* gaseous HtBu-amd⁺, doublet, cation of: N,N'-di-tert-butylacetamidine: ωB97X-D3(BJ) lowest CH3 group spin population (Hirshfeld) 0.00, highest Hirshfeld spin population on one CH3 group 0.07, lowest Hirshfeld spin population on one C atom that bears no H 0.00, highest Hirshfeld spin population on one C atom that bears no H 0.05, Hirshfeld spin population on the N atom not bonded to H 0.69, Hirshfeld spin population on the NH group 0.03